DFT results

When a neutral rubidium vacancy (V_Rb) in RbW2O6 [Fm-3m] (36-atom cell) is calculated with GGA-PBEsol (remark: doubtful), the electronic density of states near the Fermi level (within about 0.4 eV) is 0.131 states/eV per atom.
When a neutral Ti-on-Mo antisite in HfTiMo2Si4 [C2/m] (32-atom cell) is calculated with r²SCAN, the electronic density of states near the Fermi level (within about 0.4 eV) is 0.380 states/eV per atom.
When tungsten-site niobium (Nb_W) in WReO6 [P4/mmm] (1 in 4) is calculated with GGA-PBE, the electronic density of states near the Fermi level (within about 0.4 eV) is 0.144 states/eV per atom.
We ran GGA-PBE on a neutral nickel vacancy (V_Ni) in B20 nickel monosilicide [P213] (32-atom cell) and found that its electronic density of states near the Fermi level (within about 0.4 eV) is 0.374 states/eV per atom.
When Fe2CoPt2Ni3 [C2/m] is calculated with AM05, the electronic density of states near the Fermi level (within about 0.4 eV) is 0.953 states/eV per atom, the spin polarization near the Fermi level is -56.33 % and the largest on-site spin moment is 2.910 Bohr magnetons.
When a neutral tungsten vacancy (V_W) in NbWS2Se2 [P3m1] (24-atom cell) is calculated with r2SCAN+SOC, the electronic density of states near the Fermi level (within about 0.4 eV) is 0.626 states/eV per atom.
We ran SCAN on a neutral copper vacancy (V_Cu) (site 1 of 3) in AuCuSn2 [R3] (24-atom cell) and found that its electronic density of states near the Fermi level (within about 0.4 eV) is 0.357 states/eV per atom.
When boron-site oxygen (O_B) in perovskite-type LaRh3B (25% O) is calculated with LAK (remark: doubtful), the electronic density of states near the Fermi level (within about 0.4 eV) is 0.693 states/eV per atom.